Computed values

AlP (F-43m) with C on 1.56% of the P sites (3.8×10²⁰ cm⁻³), periodic array of neutral dopants, at the undoped r2SCAN lattice, no spin-orbit coupling by r²SCAN (remark: the same calculation in HSE06 missed its lab check) => calculated carrier-induced bandgap shift at matched hole density (undoped host, uniform neutralising background) 0.013 eV, m*_opt (undoped host + jellium, same hole concentration) 0.628 mₑ, unscreened plasmon energy of the undoped host at matched hole density in a homogeneous neutralizing background 0.913 eV
Bi-doped Si3Ge (P-4m2, 1.56% of Ge sites substituted, 1.9×10²⁰ cm⁻³), ordered alloy, periodic array of neutral dopants, at the undoped r2SCAN lattice, no spin-orbit coupling by TASK on r2SCAN geometries (remark: the same calculation in HSE06 missed its lab check) => calculated Δ(EC − EV) of the pristine host with the same density n of jellium-compensated electrons -0.008 eV
magnesium-doped SiGe (F-43m) with a dopant concentration of 7.3×10²⁰ atoms/cm³ (3.12% of the silicon replaced), ordered alloy, periodic array of neutral dopants, at the undoped r2SCAN lattice, no spin-orbit coupling by r²SCAN (remark: the same calculation in HSE06 missed its lab check) => calculated carrier-induced bandgap shift at matched hole density (undoped host, uniform neutralising background) 0.032 eV, m*_opt (undoped host + jellium, same hole concentration) 0.349 mₑ, unscreened plasmon energy of the undoped host at matched hole density in a homogeneous neutralizing background 2.41 eV
R3m-structured InGaZnO4 with 4.9×10²⁰ Ta atoms per cubic centimeter in place of 4% of its Ga atoms, crystal with Ga and Zn in separate layers, periodic array of neutral dopants, at the undoped r2SCAN lattice, no spin-orbit coupling by TASK on r2SCAN geometries (remark: the same calculation in HSE06 missed its lab check) => calculated Δ(EC − EV) of the pristine host with the same density n of jellium-compensated electrons -0.027 eV, shift of the absorption edge to higher energy in the dopant-free host with the same number of extra electrons in jellium 1.041 eV, optical effective mass of the undoped host with the same number of electrons added in a jellium background 0.417 mₑ, bare free-carrier plasmon energy of the impurity-free host with the same number of added electrons in jellium 1.80 eV
HfS2 (P-3m1) with Cl on 5.56% of the S sites (1.7×10²¹ cm⁻³), bulk layered crystal, periodic array of neutral dopants, at the undoped r2SCAN+rVV10 lattice, no spin-orbit coupling by TASK on r2SCAN+rVV10 geometries (remark: the same calculation in HSE06 missed its lab check) => calculated Δ(EC − EV) of the pristine host with the same density n of jellium-compensated electrons 0.007 eV, optical effective mass of the undoped host with the same number of electrons added in a jellium background 0.726 mₑ, bare free-carrier plasmon energy of the impurity-free host with the same number of added electrons in jellium 1.77 eV
silicon-doped AlAs (F-43m) with a dopant concentration of 3.4×10²⁰ atoms/cm³ (1.56% of the aluminum replaced), periodic array of neutral dopants, at the undoped r2SCAN lattice, no spin-orbit coupling by r²SCAN (remark: the same calculation in HSE06 missed its lab check) => calculated Δ(EC − EV) of the pristine host with the same density n of jellium-compensated electrons -0.005 eV, optical effective mass of the undoped host with the same number of electrons added in a jellium background 0.376 mₑ, bare free-carrier plasmon energy of the impurity-free host with the same number of added electrons in jellium 1.12 eV
anatase TiO2 (I41/amd) with a 6.25% Sb fraction on the Ti sublattice (1.8×10²¹ cm⁻³), periodic array of neutral dopants, at the undoped r2SCAN lattice, no spin-orbit coupling by TASK on r2SCAN geometries (remark: the same calculation in HSE06 missed its lab check) => calculated Δ(EC − EV) of the pristine host with the same density n of jellium-compensated electrons 0.104 eV, optical effective mass of the undoped host with the same number of electrons added in a jellium background 1.13 mₑ, bare free-carrier plasmon energy of the impurity-free host with the same number of added electrons in jellium 1.50 eV
2H-MoSe2 (P63/mmc) with a substitutional Ti_Mo density of 6.7×10²⁰ cm⁻³ (4.17% of the Mo sublattice), bulk layered crystal, periodic array of neutral dopants, at the undoped r2SCAN+rVV10 lattice, no spin-orbit coupling by LAK on r2SCAN+rVV10 geometries (remark: the same calculation in HSE06 missed its lab check) => calculated carrier-induced bandgap shift at matched hole density (undoped host, uniform neutralising background) 0.003 eV
P6_3mc InN with a substitutional Te_N concentration of 4.5×10²⁰ cm⁻³ (1.39% of N sites), periodic array of neutral dopants, at the undoped r2SCAN lattice, no spin-orbit coupling by LAK on r2SCAN geometries (remark: the same calculation in HSE06 missed its lab check) => calculated Δ(EC − EV) of the pristine host with the same density n of jellium-compensated electrons -0.009 eV, shift of the absorption edge to higher energy in the dopant-free host with the same number of extra electrons in jellium 1.274 eV, optical effective mass of the undoped host with the same number of electrons added in a jellium background 0.325 mₑ, bare free-carrier plasmon energy of the impurity-free host with the same number of added electrons in jellium 1.37 eV
Be-substituted GaP (F-43m, Ga-site dopant fraction 6.25%, dopant concentration 1.5×10²¹ cm⁻³), periodic array of neutral dopants, at the undoped r2SCAN lattice, no spin-orbit coupling by HSE06 on r2SCAN geometries (remark: this method missed its lab check) => calculated carrier-induced bandgap shift at matched hole density (undoped host, uniform neutralising background) 0.012 eV, m*_opt (undoped host + jellium, same hole concentration) 0.475 mₑ, unscreened plasmon energy of the undoped host at matched hole density in a homogeneous neutralizing background 2.12 eV
heavily Cd-doped γ-InSe (R3m), [Cd] = 3.4×10²⁰ cm⁻³ (2% of In sites), bulk layered crystal, periodic array of neutral dopants, site beside 3 Se and 1 In (in its layer's upper half, along z), at the undoped r2SCAN+rVV10 lattice, site symmetry 3m, no spin-orbit coupling by LAK on r2SCAN+rVV10 geometries (remark: the same calculation in HSE06 missed its lab check; another form is close in energy, and other methods may prefer it) => calculated carrier-induced bandgap shift at matched hole density (undoped host, uniform neutralising background) 0.007 eV, optical bandgap increase of the undoped host with as many holes in a homogeneous neutralizing background 0.467 eV, m*_opt (undoped host + jellium, same hole concentration) 0.505 mₑ, unscreened plasmon energy of the undoped host at matched hole density in a homogeneous neutralizing background 0.963 eV